ωB97X-D3(BJ) run on gaseous SiH2Et⁺, singlet, cation of: ethyldihydridosilicon finished: ZPE = 2.229 eV